Computed values

PBE0@PBE predicts that cubic Cs3AlF6 (ε = +1% along [110], all other strain components zero) has a calculated lowest direct bandgap of 9.531 eV.